Computed values

formula  space group  case  functional  remark  result
intermetallic Fe₅CoRh₂  I4/mmm  -  HISS  -  calculated band-gap energy 0.00 eV
In3B2As5  Imm2  -  HSE  -  E_form -0.03 eV atom⁻¹
Mn₂Zr₂CSi₂  I4/mmm  -  HSEsol  doubtful  Voigt–Reuss–Hill shear modulus 97.13 GPa; E_Hill 228.3 GPa; single-crystal elastic constant C11 271.4 GPa; single-crystal elastic constant C12 49.01 GPa; single-crystal elastic constant C13 23.49 GPa; single-crystal elastic constant C33 320.4 GPa
hafnium titanium sulfide HfTi₂S₆  P3̄1m  -  PBE0  -  calculated lowest direct band-gap energy E_dir 2.265 eV
Cu2SiSeS2  Cc  -  LDA  -  directionally averaged hole effective mass (harmonic mean) 0.404 m₀
intermetallic ScZr₅  Cm  -  GGA-PBEsol  -  mean atomic volume 22.5 Å³/atom
C4F6  R-3m  +1% biaxial strain in the (0001) plane  PBEsol+D3(BJ)  without LO-TO splitting  top zone-centre optical mode 2340 cm^-1
NaAlSiS₄  I4̄  -  vdW-DF-C09  -  E_form -1.13 eV atom⁻¹
C30H15IN9  P1  at 1 GPa  rVV10  -  longest I bond length in the first coordination shell 2.107 Å; relative volume variation -6.573 %
C6H6GaIO2  P-1  -  HSE06+D3  doubtful  directionally averaged hole effective mass (harmonic mean) 4.170 m₀
YCdAl4  F-43m  -  GGA-PBEsol  -  lowest zone-center optical phonon frequency (negative if imaginary) 71.47 cm^-1
C₄H₁₂Br₆O₄Ta₂  P1̄  -3% biaxial strain in the (001) plane  r2SCAN+D3(BJ)  doubtful  directionally averaged hole effective mass (harmonic mean) 3.477 m₀